DFT (r2SCAN) gives YHg2 (P6/mmm) a net magnetic moment μ of 0.08 μB/atom.
r²SCAN+rVV10 predicts that K2Be2O3 (R-3m) has a net magnetic moment μ of 0.00 μB/atom.
DFT (r2SCAN) predicts that NaPt3O4 (Pm-3n) has a net magnetic moment μ of 0.00 μB/atom.
r²SCAN+rVV10 predicts that Ba2Sb (I4/mmm) has a net magnetic moment μ of 0.00 μB/atom.
DFT (PBEsol) gives LiUO2(BO3) (P1) a net magnetic moment μ of 0.00 μB/atom.
DFT (r2SCAN) gives ThPo (Pm-3m) a net magnetic moment μ of 0.00 μB/atom.
rev-vdW-DF2 gives BaSbF (Imm2) a net magnetic moment μ of 0.00 μB/atom.
DFT (r2SCAN) predicts that Ba(SCN)2 (P-4m2) has a net magnetic moment μ of 0.00 μB/atom.